{"compound": "ZrPt₉Sb₂", "space_group": "P4/mmm, tetragonal", "method": "r2SCAN meta-GGA", "CIELAB lightness": 81, "CIELAB a*": -2, "CIELAB b*": -1, "colour coordinate C* (CIELAB)": 2}